We ran r²SCAN+U on PuIn2KBr6 [R3] and found that its formation energy per atom is -1.49 eV per atom.

When InPt9Mn2 [P4/mmm] is calculated with DFT-r2SCAN, the logarithmic volume derivative of the magnetic moment is 0.51 and the K is 223 GPa.

When Sn3Sr [P4mm] is calculated with DFT-r2SCAN, the maximum ρλ over the transport axes is 67.2 ×10⁻¹⁶ Ω m².

When Al2Ni9Fe [P4/mmm] is calculated with DFT-r2SCAN, the ⟨V_Bader⟩(Fe) is 10.0 Å^3, the ⟨V_Bader⟩(Ni) is 12.3 Å^3 and the ⟨V_Bader⟩(Al) is 5.0 Å^3.

We ran DFT-r2SCAN on GaIr4Nb3 [P4/mmm] and found that its average net Bader charge per Nb atom is 1.27 e, its average net Bader charge per Ir atom is -1.15 e and its average net Bader charge per Ga atom is 0.80 e.

We ran r²SCAN shifted to the HSE06 gap on EuCuTeF [P4/nmm] and found that its n(0) is 2.56, its electronic part of the relative permittivity (ε_el) is 6.54, its real part of the complex refractive index at 589 nm is 2.80, its Δn (long-wavelength limit) is 0.112, its birefringence value (Δn) at λ = 589 nm is 0.143 and its E_onset (direct absorption, α = 1/μm) is 2.46 eV.

When SnAu2Ag4 [C2/m] is calculated with DFT-r2SCAN, the silver electric field gradient (V_zz) is -4.26 ×10²¹ V/m², the Ag quadrupolar asymmetry parameter η_Q is 0.48, the tin electric field gradient (V_zz) is 11.0 ×10²¹ V/m² and the Sn quadrupolar asymmetry parameter η_Q is 0.12.

When AlGa2Y [P4/mmm] is calculated with DFT-r2SCAN, the computed bandgap is 0.00 eV.